Relaxed structures from a DFT study of these cases:
- atomic Cl on the Co/Si-terminated CoSi2(110) surface; 1.2 Cl atoms/nm²
- subsurface interstitial Cl under the Co/Si-terminated CoSi2(110) surface; 1.2 Cl atoms/nm²
- inward diffusion of Cl at the Co/Si-terminated CoSi2(110) surface; 1.2 Cl atoms/nm²
- outward diffusion of Cl at the Co/Si-terminated CoSi2(110) surface; 1.2 Cl atoms/nm²
- the transition state for diffusion of Cl into the Co/Si-terminated CoSi2(110) surface; 1.2 Cl atoms/nm²

They can include metastable forms, forms that only their symmetry keeps from distorting, and reference structures, such as a clean host or a free molecule. Many lattices were held, and may come from another functional. Learned potentials proposed many of the starting structures, and made any amorphous part.

A slab (1 Cl, 24 Co and 48 Si atoms), relaxed in rev-vdW-DF2 with the first 24 atoms held:
73
Lattice="9.2596 0 0 -3.0865 8.73 0 0 0 23" pbc="T T F"
Si 0.772 1.091 5.5
Co 3.086 1.091 5.5
Si 5.401 1.091 5.5
Co 0 3.274 5.5
Si 2.315 3.274 5.5
Si 6.945 3.274 5.5
Si -0.772 5.456 5.5
Si 3.858 5.456 5.5
Co 6.173 5.456 5.5
Si 0.772 7.639 5.5
Co 3.086 7.639 5.5
Si 5.402 7.639 5.5
Co 0 0 7.39
Si 2.315 0 7.39
Si 6.945 0 7.39
Si -0.772 2.183 7.39
Si 3.858 2.183 7.39
Co 6.173 2.183 7.39
Si 0.772 4.365 7.39
Co 3.087 4.365 7.39
Si 5.401 4.365 7.39
Si -2.315 6.548 7.39
Co 0 6.548 7.39
Si 2.315 6.548 7.39
Si 0.774 1.096 9.283
Co 3.092 1.085 9.282
Si 5.41 1.093 9.291
Co 0.002 3.279 9.305
Si 2.315 3.266 9.281
Si 6.947 3.275 9.283
Si -0.769 5.461 9.292
Si 3.857 5.457 9.279
Co 6.173 5.463 9.277
Si 0.769 7.629 9.291
Co 3.087 7.638 9.287
Si 5.402 7.649 9.287
Si 5.394 4.356 11.147
Co 0 0.027 11.174
Si 6.947 0.009 11.172
Si -0.755 2.209 11.217
Si 3.871 2.172 11.169
Co 6.191 2.187 11.186
Si 0.767 4.353 11.21
Co 3.087 4.352 11.16
Co -0.002 6.535 11.193
Si 2.304 6.526 11.16
Si -2.313 6.57 11.153
Si -0.77 8.72 11.166
Co 3.084 1.069 13.035
Co 6.189 5.457 12.989
Co 3.063 7.621 13.012
Si 0.77 1.075 13.103
Si 5.401 1.085 13.099
Si 2.364 3.253 13.064
Si 6.922 3.274 13.114
Si -0.766 5.488 13.127
Si 3.87 5.454 13.071
Si 0.744 7.606 13.144
Si 5.384 7.65 13.07
Co 0.015 3.302 13.159
Si 2.296 0.024 14.939
Si 8.42 2.098 14.867
Si 3.837 2.183 14.933
Si 0.898 4.409 14.918
Co 3.133 4.375 14.918
Si 5.442 4.386 14.936
Si 6.849 6.544 14.893
Co 6.149 2.157 14.97
Co -0.076 6.574 15.048
Si 2.328 6.569 14.963
Si 3.805 8.677 14.951
Co 6.136 8.71 14.962
Cl -0.144 4.958 16.798

A slab (1 Cl, 24 Co and 48 Si atoms), relaxed in rev-vdW-DF2 with the first 24 atoms held:
73
Lattice="9.2596 0 0 -3.0865 8.73 0 0 0 23" pbc="T T F"
Si 0.772 1.091 5.5
Co 3.086 1.091 5.5
Si 5.401 1.091 5.5
Co 0 3.274 5.5
Si 2.315 3.274 5.5
Si 6.945 3.274 5.5
Si -0.772 5.456 5.5
Si 3.858 5.456 5.5
Co 6.173 5.456 5.5
Si 0.772 7.639 5.5
Co 3.086 7.639 5.5
Si 5.402 7.639 5.5
Co 0 0 7.39
Si 2.315 0 7.39
Si 6.945 0 7.39
Si -0.772 2.183 7.39
Si 3.858 2.183 7.39
Co 6.173 2.183 7.39
Si 0.772 4.365 7.39
Co 3.087 4.365 7.39
Si 5.401 4.365 7.39
Si -2.315 6.548 7.39
Co 0 6.548 7.39
Si 2.315 6.548 7.39
Si 0.774 1.094 9.284
Co 3.093 1.086 9.277
Si 5.409 1.094 9.288
Co 0 3.275 9.304
Si 2.312 3.268 9.283
Si 6.946 3.277 9.284
Si -0.776 5.452 9.283
Si 3.852 5.456 9.284
Co 6.166 5.461 9.278
Si 0.773 7.633 9.284
Co 3.087 7.639 9.288
Si 5.402 7.647 9.288
Co 0.002 0.02 11.18
Si 6.953 0.012 11.171
Si -0.757 2.204 11.218
Si 3.873 2.188 11.156
Co 6.19 2.191 11.18
Si 0.762 4.352 11.217
Co 3.074 4.353 11.171
Si 5.39 4.361 11.156
Co -0.008 6.532 11.171
Si 2.302 6.531 11.164
Si -2.315 6.563 11.157
Si -0.773 8.718 11.156
Co 3.081 1.099 12.998
Co 6.181 5.454 12.999
Co 3.081 7.632 13.009
Si 0.778 1.076 13.109
Si 5.401 1.091 13.092
Si 2.334 3.281 13.116
Si 6.928 3.275 13.109
Si -0.772 5.478 13.116
Si 3.869 5.464 13.07
Si 5.4 7.639 13.093
Si 0.774 7.652 13.07
Co 0.008 3.286 13.161
Si 2.307 0.065 14.939
Si 8.418 2.085 14.866
Si 3.835 2.176 14.916
Co 3.163 4.404 14.922
Si 5.463 4.378 14.937
Si 6.946 6.526 14.915
Co 0.01 6.634 14.922
Co 6.15 2.154 14.966
Si 0.837 4.459 14.958
Si 2.33 6.57 14.968
Si 3.819 8.675 14.953
Co 6.153 8.7 14.966
Cl 0.328 3.742 16.945

A slab (1 Cl, 24 Co and 48 Si atoms), relaxed in rev-vdW-DF2 with the first 24 atoms held:
73
Lattice="9.2596 0 0 -3.0865 8.73 0 0 0 23" pbc="T T F"
Si 0.772 1.091 5.5
Co 3.086 1.091 5.5
Si 5.401 1.091 5.5
Co 0 3.274 5.5
Si 2.315 3.274 5.5
Si 6.945 3.274 5.5
Si -0.772 5.456 5.5
Si 3.858 5.456 5.5
Co 6.173 5.456 5.5
Si 0.772 7.639 5.5
Co 3.086 7.639 5.5
Si 5.402 7.639 5.5
Co 0 0 7.39
Si 2.315 0 7.39
Si 6.945 0 7.39
Si -0.772 2.183 7.39
Si 3.858 2.183 7.39
Co 6.173 2.183 7.39
Si 0.772 4.365 7.39
Co 3.087 4.365 7.39
Si 5.401 4.365 7.39
Si -2.315 6.548 7.39
Co 0 6.548 7.39
Si 2.315 6.548 7.39
Si 0.774 1.095 9.285
Co 3.087 1.091 9.299
Si 5.4 1.087 9.285
Co -0.007 3.279 9.278
Si 2.312 3.27 9.285
Si 6.938 3.272 9.286
Si 3.859 5.449 9.286
Si -0.772 5.463 9.287
Co 6.173 5.456 9.289
Si 0.775 7.642 9.285
Co 3.094 7.634 9.278
Si 5.408 7.641 9.286
Co 0.014 0.009 11.177
Si 2.327 0.016 11.212
Si 6.957 0.004 11.159
Si 3.848 2.167 11.212
Co 6.16 2.173 11.176
Si 8.476 2.178 11.159
Co 3.082 4.349 11.176
Si 0.772 4.378 11.159
Si 5.391 4.35 11.169
Si 2.315 6.535 11.159
Si -2.304 6.562 11.169
Co 0.005 6.563 11.177
Co 0.01 3.268 13.002
Co 6.173 5.456 13.01
Co 3.079 7.645 13.003
Si 0.756 1.087 13.113
Co 3.087 1.092 13.144
Si 5.418 1.096 13.114
Si 2.314 3.29 13.113
Si 6.951 3.278 13.083
Si -0.774 5.45 13.084
Si 3.861 5.463 13.083
Si 0.773 7.623 13.114
Si 5.397 7.635 13.084
Si -0.733 2.189 14.927
Co 6.217 2.219 14.945
Si 3.914 2.259 14.916
Si 0.779 4.329 14.927
Co 3.107 4.417 14.944
Co -0.02 6.496 14.946
Si 2.307 6.584 14.927
Si -0.825 8.654 14.915
Si 3.822 8.726 14.926
Co 6.132 8.695 14.946
Si 5.429 4.403 14.964
Si 6.917 6.508 14.963
Cl 3.092 1.098 16.812

A slab (1 Cl, 24 Co and 48 Si atoms), relaxed in rev-vdW-DF2 with the first 24 atoms held:
73
Lattice="9.2596 0 0 -3.0865 8.73 0 0 0 23" pbc="T T F"
Si 0.772 1.091 5.5
Co 3.086 1.091 5.5
Si 5.401 1.091 5.5
Co 0 3.274 5.5
Si 2.315 3.274 5.5
Si 6.945 3.274 5.5
Si -0.772 5.456 5.5
Si 3.858 5.456 5.5
Co 6.173 5.456 5.5
Si 0.772 7.639 5.5
Co 3.086 7.639 5.5
Si 5.402 7.639 5.5
Co 0 0 7.39
Si 2.315 0 7.39
Si 6.945 0 7.39
Si -0.772 2.183 7.39
Si 3.858 2.183 7.39
Co 6.173 2.183 7.39
Si 0.772 4.365 7.39
Co 3.087 4.365 7.39
Si 5.401 4.365 7.39
Si -2.315 6.548 7.39
Co 0 6.548 7.39
Si 2.315 6.548 7.39
Si 0.74 1.103 9.267
Co 3.091 1.088 9.309
Si 5.443 1.082 9.276
Co -0.004 3.276 9.297
Si 2.293 3.3 9.267
Si 6.932 3.274 9.297
Si 3.85 5.431 9.31
Si -0.776 5.468 9.297
Co 6.167 5.461 9.294
Si 0.794 7.602 9.276
Co 3.098 7.631 9.293
Si 5.422 7.655 9.31
Si 3.955 2.294 10.966
Si -0.845 8.601 10.966
Co 0.047 0.033 11.248
Si -0.784 2.236 11.196
Co 6.17 2.188 11.235
Co 3.071 4.31 11.248
Si 0.717 4.359 11.196
Si 5.419 4.407 11.206
Co -0.006 6.549 11.235
Si 2.346 6.531 11.164
Si 6.911 6.517 11.206
Si 3.884 8.706 11.164
Cl 3.302 0.939 13.038
Co -0.049 3.308 13.143
Co 6.136 5.483 13.096
Co 3.094 7.633 13.057
Si 0.466 1.127 13.161
Si 5.736 1.09 13.155
Si 6.889 3.323 13.189
Si 2.179 3.55 13.161
Si -0.836 5.492 13.189
Si 3.841 5.461 13.173
Si 0.884 7.324 13.155
Si 5.391 7.653 13.173
Co 9.201 0.089 15.037
Co 1.481 2.226 15.033
Co 2.983 4.39 15.037
Co 6.05 2.179 15.051
Si 8.346 2.254 15.114
Si 0.657 4.474 15.115
Si 5.364 4.453 15.056
Si 2.358 6.643 15.121
Si 6.849 6.553 15.055
Co -0.037 6.665 15.051
Si 3.783 8.657 15.12
Si 3.837 2.362 15.483
Si -0.947 8.69 15.484

A slab (1 Cl, 24 Co and 48 Si atoms), relaxed in rev-vdW-DF2 with the first 24 atoms held:
73
Lattice="9.2596 0 0 -3.0865 8.73 0 0 0 23" pbc="T T F"
Si 0.772 1.091 5.5
Co 3.086 1.091 5.5
Si 5.401 1.091 5.5
Co 0 3.274 5.5
Si 2.315 3.274 5.5
Si 6.945 3.274 5.5
Si -0.772 5.456 5.5
Si 3.858 5.456 5.5
Co 6.173 5.456 5.5
Si 0.772 7.639 5.5
Co 3.086 7.639 5.5
Si 5.402 7.639 5.5
Co 0 0 7.39
Si 2.315 0 7.39
Si 6.945 0 7.39
Si -0.772 2.183 7.39
Si 3.858 2.183 7.39
Co 6.173 2.183 7.39
Si 0.772 4.365 7.39
Co 3.087 4.365 7.39
Si 5.401 4.365 7.39
Si -2.315 6.548 7.39
Co 0 6.548 7.39
Si 2.315 6.548 7.39
Si 0.836 1.188 9.202
Si 5.331 7.545 9.198
Co 3.141 1.134 9.263
Si 5.439 1.098 9.335
Si 6.95 3.235 9.335
Co 0.007 3.323 9.279
Si 2.317 3.297 9.305
Si 3.837 5.446 9.304
Co 6.151 5.39 9.262
Si -0.78 5.486 9.32
Si 0.741 7.638 9.321
Co 3.042 7.616 9.28
Co -3.078 8.719 10.85
Si 2.383 0.083 11.143
Si 6.893 6.454 11.139
Si -0.74 2.211 11.19
Si 3.853 2.2 11.234
Si 0.716 4.387 11.243
Co 3.05 4.393 11.186
Si 5.385 4.366 11.235
Si 2.277 6.596 11.25
Si 3.839 8.691 11.194
Co 6.181 2.177 11.273
Co -0.051 6.586 11.264
Cl -2.798 8.511 12.899
Co 3.072 1.168 13.143
Co -0.052 3.304 13.145
Si 2.301 3.365 13.113
Si 3.775 5.444 13.113
Co 6.098 5.448 13.143
Si 5.394 1.133 13.217
Si 6.902 3.273 13.214
Si -0.844 5.524 13.205
Si 0.684 7.686 13.205
Co 3.044 7.677 13.151
Si 0.932 1.479 14.052
Si 5.086 7.361 14.096
Co 3.007 4.423 15.006
Si 3.808 2.228 15.104
Co 6.107 2.234 15.097
Si 0.68 4.422 15.083
Si 5.343 4.398 15.107
Co -0.093 6.612 15.089
Si 2.227 6.62 15.091
Si 6.675 0.041 15.318
Si 2.509 0.128 15.315
Si 8.369 2.408 15.307
Si 6.897 6.306 15.32
Co 9.214 0.062 15.593

A slab (1 Cl, 24 Co and 48 Si atoms), relaxed in rev-vdW-DF2 with the first 24 atoms held:
73
Lattice="9.2596 0 0 -3.0865 8.73 0 0 0 23" pbc="T T F"
Si 0.772 1.091 5.5
Co 3.086 1.091 5.5
Si 5.401 1.091 5.5
Co 0 3.274 5.5
Si 2.315 3.274 5.5
Si 6.945 3.274 5.5
Si -0.772 5.456 5.5
Si 3.858 5.456 5.5
Co 6.173 5.456 5.5
Si 0.772 7.639 5.5
Co 3.086 7.639 5.5
Si 5.402 7.639 5.5
Co 0 0 7.39
Si 2.315 0 7.39
Si 6.945 0 7.39
Si -0.772 2.183 7.39
Si 3.858 2.183 7.39
Co 6.173 2.183 7.39
Si 0.772 4.365 7.39
Co 3.087 4.365 7.39
Si 5.401 4.365 7.39
Si -2.315 6.548 7.39
Co 0 6.548 7.39
Si 2.315 6.548 7.39
Si 0.857 1.049 9.289
Co 3.148 1.106 9.26
Si 5.428 1.158 9.291
Co -0.034 3.244 9.327
Si 6.889 3.225 9.292
Si 2.284 3.288 9.27
Co 6.18 5.392 9.259
Si -0.733 5.462 9.274
Si 3.835 5.482 9.269
Si 0.78 7.601 9.274
Si 5.472 7.572 9.291
Co 3.104 7.682 9.328
Si 3.826 2.271 11.085
Si 5.309 4.367 11.085
Si 0.832 4.391 11.23
Co 3.06 4.385 11.165
Si 2.312 6.484 11.23
Co -2.412 8.256 11.248
Si 6.316 0.002 11.288
Si 2.767 0.091 11.28
Si -0.982 2.777 11.288
Si 7.011 6.093 11.276
Co -0.035 6.574 11.257
Cl 8.312 0.671 11.632
Co 6.012 2.298 11.656
Co 3.586 1.187 13.077
Co 6.253 4.957 13.076
Si 1.246 0.987 13.207
Co 0.224 3.186 13.152
Si 2.505 3.24 13.165
Si -0.629 5.337 13.219
Si 3.956 5.289 13.166
Si 5.66 7.228 13.207
Si 0.935 7.547 13.219
Co 3.247 7.459 13.153
Si 5.745 0.925 13.567
Si 7.217 3.008 13.567
Co -2.639 8.416 14.924
Co 3.291 4.222 15.039
Co 0.052 6.513 15.04
Si 2.75 0.08 15.077
Si -0.349 1.922 15.079
Si 0.953 4.284 15.084
Si 7.017 6.114 15.078
Si 2.453 6.407 15.085
Si 4.248 8.421 15.079
Si 4.145 2.036 15.258
Si 5.636 4.147 15.255
Co 6.574 1.901 15.377

A slab (1 Cl, 24 Co and 48 Si atoms), relaxed in rev-vdW-DF2 with the first 24 atoms held:
73
Lattice="9.2596 0 0 -3.0865 8.73 0 0 0 23" pbc="T T F"
Si 0.772 1.091 5.5
Co 3.086 1.091 5.5
Si 5.401 1.091 5.5
Co 0 3.274 5.5
Si 2.315 3.274 5.5
Si 6.945 3.274 5.5
Si -0.772 5.456 5.5
Si 3.858 5.456 5.5
Co 6.173 5.456 5.5
Si 0.772 7.639 5.5
Co 3.086 7.639 5.5
Si 5.402 7.639 5.5
Co 0 0 7.39
Si 2.315 0 7.39
Si 6.945 0 7.39
Si -0.772 2.183 7.39
Si 3.858 2.183 7.39
Co 6.173 2.183 7.39
Si 0.772 4.365 7.39
Co 3.087 4.365 7.39
Si 5.401 4.365 7.39
Si -2.315 6.548 7.39
Co 0 6.548 7.39
Si 2.315 6.548 7.39
Si 7.032 3.176 9.158
Si 0.805 1.122 9.291
Co 3.113 1.12 9.283
Si 5.433 1.098 9.337
Co 0.007 3.316 9.292
Si 3.778 5.414 9.252
Si -0.767 5.497 9.296
Co 3.09 7.646 9.254
Si 0.758 7.655 9.278
Si 5.439 7.754 9.297
Si 2.341 3.299 9.362
Co 6.117 5.56 9.38
Si 2.234 6.549 11.072
Si 2.44 0.044 11.212
Si -0.66 2.189 11.218
Si 3.899 2.157 11.239
Si 0.761 4.334 11.231
Co 0.018 6.528 11.222
Si 3.958 8.668 11.172
Co 0.129 0.104 11.253
Co 6.256 2.005 11.322
Cl 6.356 4.13 11.295
Si -2.186 6.739 11.257
Co 3.056 4.347 11.375
Si 4.706 5.888 11.492
Co 3.369 7.298 12.918
Co 3.276 0.951 13.121
Co 0.121 3.205 13.121
Si 5.59 0.871 13.223
Si 0.936 1.025 13.24
Si -0.622 5.394 13.21
Co 6.289 5.396 13.172
Si 0.954 7.49 13.169
Si 5.649 7.66 13.231
Si 2.438 3.117 13.297
Si 7.146 3.007 13.45
Si 3.947 5.087 13.557
Co 0.193 6.415 15.034
Si 3.966 8.403 15.039
Si -0.594 8.597 15.045
Si 3.995 1.918 15.127
Si 0.87 4.166 15.15
Si -2.178 6.382 15.102
Si 2.508 6.445 15.068
Co -2.919 8.624 15.107
Co 6.34 1.881 15.153
Si -0.511 2.105 15.168
Si 5.641 4.199 15.167
Co 3.189 4.068 15.289

A slab (1 Cl, 24 Co and 48 Si atoms), relaxed in rev-vdW-DF2 with the first 24 atoms held:
73
Lattice="9.2596 0 0 -3.0865 8.73 0 0 0 23" pbc="T T F"
Si 0.772 1.091 5.5
Co 3.086 1.091 5.5
Si 5.401 1.091 5.5
Co 0 3.274 5.5
Si 2.315 3.274 5.5
Si 6.945 3.274 5.5
Si -0.772 5.456 5.5
Si 3.858 5.456 5.5
Co 6.173 5.456 5.5
Si 0.772 7.639 5.5
Co 3.086 7.639 5.5
Si 5.402 7.639 5.5
Co 0 0 7.39
Si 2.315 0 7.39
Si 6.945 0 7.39
Si -0.772 2.183 7.39
Si 3.858 2.183 7.39
Co 6.173 2.183 7.39
Si 0.772 4.365 7.39
Co 3.087 4.365 7.39
Si 5.401 4.365 7.39
Si -2.315 6.548 7.39
Co 0 6.548 7.39
Si 2.315 6.548 7.39
Si 2.239 3.147 9.075
Si 3.952 5.57 9.076
Si 0.74 1.053 9.324
Co 3.086 1.09 9.316
Si 5.445 1.09 9.291
Si 6.96 3.232 9.291
Co 0.024 3.278 9.312
Si -0.783 5.513 9.306
Co 6.174 5.458 9.316
Si 0.714 7.63 9.306
Co 3.09 7.615 9.312
Si 5.427 7.681 9.324
Si 3.961 1.886 11.231
Cl 3.211 4.276 11.212
Si 0.378 4.352 11.198
Si 5.716 4.367 11.231
Si 2.196 6.923 11.199
Si 2.29 0.003 11.257
Si 6.944 0.006 11.277
Co 9.246 0.01 11.255
Co 6.18 2.178 11.259
Si 8.482 2.181 11.277
Si 6.933 6.57 11.258
Co -0.014 6.557 11.355
Co 1.904 5.201 12.686
Co 3.075 1.15 13.112
Co 6.114 5.447 13.112
Si 0.728 1.084 13.198
Co 0.002 3.367 13.162
Co 3 7.605 13.162
Si 5.394 7.682 13.198
Si 5.412 1.11 13.253
Si 6.931 3.257 13.253
Si -0.843 5.537 13.32
Si 0.671 7.679 13.321
Si 2.206 3.111 13.658
Si 3.975 5.612 13.657
Co 9.254 0.004 15.065
Si 2.332 0.149 15.137
Si -0.75 2.22 15.095
Co 6.185 2.173 15.092
Si 6.809 6.481 15.136
Si 3.83 8.697 15.096
Si 3.858 2.124 15.236
Si 0.612 4.396 15.236
Co 3.006 4.421 15.215
Si 5.456 4.384 15.236
Co -0.12 6.632 15.187
Si 2.232 6.686 15.235

A slab (1 Cl, 24 Co and 48 Si atoms), relaxed in rev-vdW-DF2 with the first 24 atoms held:
73
Lattice="9.2596 0 0 -3.0865 8.73 0 0 0 23" pbc="T T F"
Si 0.772 1.091 5.5
Co 3.086 1.091 5.5
Si 5.401 1.091 5.5
Co 0 3.274 5.5
Si 2.315 3.274 5.5
Si 6.945 3.274 5.5
Si -0.772 5.456 5.5
Si 3.858 5.456 5.5
Co 6.173 5.456 5.5
Si 0.772 7.639 5.5
Co 3.086 7.639 5.5
Si 5.402 7.639 5.5
Co 0 0 7.39
Si 2.315 0 7.39
Si 6.945 0 7.39
Si -0.772 2.183 7.39
Si 3.858 2.183 7.39
Co 6.173 2.183 7.39
Si 0.772 4.365 7.39
Co 3.087 4.365 7.39
Si 5.401 4.365 7.39
Si -2.315 6.548 7.39
Co 0 6.548 7.39
Si 2.315 6.548 7.39
Si 5.342 7.555 9.035
Si 0.856 1.211 9.072
Co 3.084 1.067 9.304
Si 5.391 1.11 9.282
Co -0.023 3.263 9.304
Si 2.32 3.282 9.307
Si 6.887 3.28 9.296
Si 3.799 5.373 9.324
Si -0.751 5.453 9.282
Si 0.797 7.586 9.296
Co 6.109 5.465 9.359
Co 3.116 7.582 9.359
Si 6.555 0.05 11.239
Si 8.374 2.488 11.24
Co 3.034 4.291 11.244
Si 5.342 4.315 11.245
Si -2.138 6.197 11.239
Si 2.287 6.474 11.245
Si -0.445 8.724 11.24
Si 3.854 2.164 11.251
Co 6.175 2.183 11.263
Si 0.756 4.355 11.251
Co 0 6.55 11.263
Co 5.101 7.214 11.265
Cl 0.165 0.232 11.424
Co 3.095 1.065 13.139
Co -0.027 3.273 13.139
Co 6.1 5.474 13.072
Co 3.127 7.576 13.072
Si 2.32 3.281 13.22
Si 3.784 5.351 13.219
Si 5.404 1.098 13.266
Si 6.892 3.271 13.255
Si -0.766 5.461 13.266
Si 0.786 7.588 13.255
Si 0.874 1.237 13.625
Si 5.298 7.493 13.658
Si 3.803 2.124 15.132
Co 6.148 2.189 15.103
Si 0.735 4.293 15.131
Co 3.067 4.337 15.104
Si 5.416 4.424 15.108
Co 0.014 6.527 15.103
Si 2.365 6.581 15.107
Co 0.005 0.007 15.199
Si 2.422 0.012 15.189
Si -0.796 2.287 15.189
Si 6.942 6.411 15.186
Si 3.73 8.682 15.186

A slab (1 Cl, 24 Co and 48 Si atoms), relaxed in rev-vdW-DF2 with the first 24 atoms held:
73
Lattice="9.2596 0 0 -3.0865 8.73 0 0 0 23" pbc="T T F"
Si 0.772 1.091 5.5
Co 3.086 1.091 5.5
Si 5.401 1.091 5.5
Co 0 3.274 5.5
Si 2.315 3.274 5.5
Si 6.945 3.274 5.5
Si -0.772 5.456 5.5
Si 3.858 5.456 5.5
Co 6.173 5.456 5.5
Si 0.772 7.639 5.5
Co 3.086 7.639 5.5
Si 5.402 7.639 5.5
Co 0 0 7.39
Si 2.315 0 7.39
Si 6.945 0 7.39
Si -0.772 2.183 7.39
Si 3.858 2.183 7.39
Co 6.173 2.183 7.39
Si 0.772 4.365 7.39
Co 3.087 4.365 7.39
Si 5.401 4.365 7.39
Si -2.315 6.548 7.39
Co 0 6.548 7.39
Si 2.315 6.548 7.39
Co 6.149 5.473 9.25
Si 0.806 1.059 9.282
Co 3.112 1.073 9.297
Si 5.438 1.108 9.312
Co -0.038 3.3 9.345
Si 2.356 3.252 9.282
Si 6.904 3.282 9.254
Si 3.842 5.447 9.3
Si -0.793 5.491 9.254
Si 0.768 7.599 9.312
Co 3.083 7.641 9.303
Si 5.404 7.657 9.301
Si 8.472 1.961 10.999
Si 0.975 4.454 10.998
Si 5.402 4.395 11.138
Si 6.916 6.536 11.139
Si 3.922 2.134 11.176
Co 6.256 2.239 11.249
Si 2.349 6.561 11.202
Si -0.704 8.686 11.176
Si 3.857 8.693 11.202
Co 3.118 4.329 11.27
Co -0.026 6.451 11.25
Co -3.042 8.712 11.271
Co -0.975 3.963 11.973
Co 3.146 1.05 13.049
Co 6.245 5.404 13.005
Co 3.125 7.611 13.065
Si 0.919 0.747 13.196
Si 5.447 1.046 13.184
Si 2.688 3.25 13.195
Si 3.928 5.449 13.182
Si 0.828 7.612 13.185
Si 5.432 7.574 13.182
Si 6.606 3.202 13.284
Si -0.818 5.799 13.285
Cl 0.23 3.111 13.593
Si 2.427 0.074 15.111
Si 3.83 2.058 15.11
Co 6.16 2.147 15.124
Co 3.212 4.328 15.077
Si 5.514 4.439 15.123
Si 6.908 6.411 15.124
Co 0.024 6.575 15.126
Si 2.442 6.617 15.059
Co -3.005 8.62 15.079
Si 3.838 8.586 15.059
Si 8.253 1.73 15.711
Si 1.117 4.742 15.714

A slab (1 Cl, 24 Co and 48 Si atoms), relaxed in rev-vdW-DF2 with the first 24 atoms held:
73
Lattice="9.2596 0 0 -3.0865 8.73 0 0 0 23" pbc="T T F"
Si 0.772 1.091 5.5
Co 3.086 1.091 5.5
Si 5.401 1.091 5.5
Co 0 3.274 5.5
Si 2.315 3.274 5.5
Si 6.945 3.274 5.5
Si -0.772 5.456 5.5
Si 3.858 5.456 5.5
Co 6.173 5.456 5.5
Si 0.772 7.639 5.5
Co 3.086 7.639 5.5
Si 5.402 7.639 5.5
Co 0 0 7.39
Si 2.315 0 7.39
Si 6.945 0 7.39
Si -0.772 2.183 7.39
Si 3.858 2.183 7.39
Co 6.173 2.183 7.39
Si 0.772 4.365 7.39
Co 3.087 4.365 7.39
Si 5.401 4.365 7.39
Si -2.315 6.548 7.39
Co 0 6.548 7.39
Si 2.315 6.548 7.39
Si 0.749 1.072 9.326
Co 3.063 1.108 9.272
Si 5.401 1.087 9.269
Co 0.011 3.266 9.316
Si 2.326 3.301 9.326
Si 6.941 3.26 9.284
Co 6.187 5.446 9.253
Si -0.76 5.465 9.284
Si 3.863 5.454 9.296
Si 0.776 7.64 9.269
Co 3.089 7.637 9.284
Si 5.405 7.635 9.296
Si 3.904 2.149 11.118
Si 8.386 2.159 11.145
Si 5.441 4.385 11.147
Si 0.759 4.47 11.144
Si 6.939 6.504 11.148
Si -0.725 8.698 11.118
Co 6.142 2.168 11.181
Co 3.148 4.386 11.234
Co 0.003 6.583 11.181
Si 2.329 6.559 11.192
Si 3.852 8.713 11.192
Co 6.174 8.665 11.234
Cl 1.345 2.325 12.628
Co 6.141 5.478 13.042
Co 3.185 1.022 13.095
Co -0.294 3.481 13.113
Co 3.038 7.673 13.066
Si 0.998 0.274 13.246
Si 5.456 1.099 13.162
Si 3.165 3.332 13.247
Si 6.75 3.266 13.155
Si -0.829 5.643 13.155
Si 3.845 5.586 13.174
Si 0.782 7.585 13.163
Si 5.275 7.607 13.174
Si 8.371 2.063 14.838
Si 0.845 4.515 14.839
Co 6.117 2.165 15.063
Co 3.121 4.419 15.079
Si 5.477 4.427 15.063
Si 6.91 6.456 15.063
Co -0.003 6.606 15.063
Si 2.343 6.64 15.092
Si 3.781 8.673 15.091
Co 6.135 8.679 15.078
Si 2.403 0.085 15.256
Si 3.807 2.071 15.259
